First-principles data

Q: What does r2SCAN give for tetragonal BaTi30Tc28 (space group P4/mmm)?
A: The formation energy is -0.5 eV/atom.

Q: What does HSE06 give for BaSr2ONF (space group Pnma)?
A: The formation energy is -2.1 eV/atom.

Task: estimate the r2SCAN result for triclinic CrPa2O8 (space group P-1).
Answer: formation energy -3.1 eV/atom

Task: estimate the r²SCAN+rVV10 result for orthorhombic zinc antimony nitride (space group Imm2).
Answer: formation energy 0.0 eV/atom

Task: estimate the r2SCAN result for tetragonal AgCu2TaTe2S2 (space group I-4m2).
Answer: formation energy -0.5 eV/atom

Q: What does r2SCAN give for tetragonal BaGdCo3B3F (space group P4/nmm)?
A: The formation energy is -1.0 eV/atom.

Task: estimate the r2SCAN result for trigonal Li18CaMg2Hf6Zr6N24 (space group P-3m1).
Answer: formation energy -1.4 eV/atom

Task: estimate the r2SCAN result for CeCmO4 (space group P4/nmm).
Answer: formation energy -3.4 eV/atom

Task: estimate the r²SCAN+rVV10 result for orthorhombic MgIn4ON4 (space group Imm2).
Answer: formation energy -0.6 eV/atom

Task: estimate the r2SCAN result for monoclinic FeRhSi2 (space group P21).
Answer: formation energy -0.5 eV/atom

Q: What does r²SCAN+rVV10 give for orthorhombic potassium triiodide (space group Cmcm)?
A: The formation energy is -0.8 eV/atom.
As measured, KI3 (phase not stated) has a formation enthalpy of -76.6 kcal/mol (298 K).

Q: What does r²SCAN+U give for monoclinic FeVSi2O6 (space group C2/c)?
A: The formation energy is -2.6 eV/atom.

Q: What does r2SCAN give for NaTh2Ga2Ge2N2 (space group P-3m1)?
A: The formation energy is -0.9 eV/atom.

Task: estimate the r²SCAN+rVV10 result for triclinic Au8RuSb7F48 (space group P-1).
Answer: formation energy -1.9 eV/atom

Q: What does r2SCAN give for Ti2V4C5 (space group C2/m)?
A: The formation energy is -0.8 eV/atom.

Q: What does r2SCAN give for rhombohedral Ta3Au2C2 (space group R-3m)?
A: The formation energy is -0.5 eV/atom.

Task: estimate the r²SCAN+rVV10 result for Cs3Bi2Ta3O12 (space group C2/m).
Answer: formation energy -2.4 eV/atom

Task: estimate the r2SCAN result for rhombohedral Na3Y4AgSe2S6 (space group R-3m).
Answer: formation energy -1.9 eV/atom

Task: estimate the r²SCANh result for monoclinic Ag7Cu8InAl16S32 (space group Cm).
Answer: formation energy -0.9 eV/atom

Task: estimate the r2SCAN result for orthorhombic V5B6 (space group Cmmm).
Answer: formation energy -0.9 eV/atom

Q: What does HSE06 give for orthorhombic YSc7V7O28(NO4) (space group Fmm2)?
A: The formation energy is -2.8 eV/atom.

Q: What does r2SCAN give for monoclinic HfZr3I4F12 (space group C2/m)?
A: The formation energy is -3.3 eV/atom.

Q: What does r2SCAN give for rhombohedral Y6WO12 (space group R-3)?
A: The formation energy is -3.6 eV/atom.
When Y6WO12 (R-3) is measured, the formation enthalpy is -6694 kJ/mol.

Q: What does r2SCAN give for monoclinic La23TcO25(O2)11F (space group Pm)?
A: The formation energy is -3.1 eV/atom.